First-principles data

tetragonal BaTlPb₂ [P4/mmm] by r²SCAN => formation energy -0.41 eV/atom
orthorhombic FeOBr [Pmmn] by r2SCAN+U => volume 18.8 Å³/atom
orthorhombic Rb₂Se₃ [Cmc2₁] by r2SCAN+rVV10 => bulk modulus 18 GPa
tetragonal SrBiMn₂O₆ [I4mm], (103) surface by r2SCAN+rVV10 => surface energy 1.35 J/m2